DFT results

β-Si3N4, osmium-for-silicon substitution (OsSi), net spin 1 μB at charge -1 and 0 μB at charge -2, in a metastable form at charge -1 by hybrid DFT (HSE06) (remark: one charge is never the lowest (negative U); the spin is unsure; such values missed their lab check) → emission FWHM at 0 K for electron capture in charge state -1 0.50 eV, FWHM at 0 K of the luminescence from hole capture by a centre of charge -2 0.48 eV
O2 on GaN(0001) terminated by a 3:1 mix of NH2 and NH3 on the top Ga atoms, coverage 0.95 per nm², intact by rev-vdW-DF2//r2SCAN+rVV10 (remark: not checked against measurements; the slab has an unscreened polarization field) → electronic adsorption energy ΔE_ads, exothermic negative -0.09 eV